Calculated properties

- monoclinic Y6PTe3S2 in C2/m: r2SCAN+rVV10 shear modulus 48.6 GPa, Young's modulus 121 GPa, Poisson ratio 0.25, density 5.58 g/cm³, hydrostatic bulk modulus 79.8 GPa, universal anisotropy index 1.0
- orthorhombic NiTeO4 in Imma: r2SCAN+U largest spin moment within a sphere 1.69 μB, best other order less best altermagnet -11 meV per magnetic atom
- tetragonal YRu2Ga2 in I4/mmm: DFT-r2SCAN states at the Fermi level per eV per atom of its element (Y 4d) 0.28, states at the Fermi level per eV per atom of its element (Ru 4d) 0.67, states at the Fermi level per eV per atom of its element (Ga 4s) 0.024, states at the Fermi level per eV per atom of its element (Ga 4p) 0.23
- trigonal Li2CoAgH6 in P-3m1: DFT-r2SCAN field gradient Vzz (Li) 0.172 ×10²¹ V/m², field gradient's asymmetry (Li) 0.00, quadrupole coupling size (Li) 0.167 MHz, highest NQR line (Li) 0.083 MHz, field gradient Vzz (Co) 3.91 ×10²¹ V/m², field gradient's asymmetry (Co) 0.00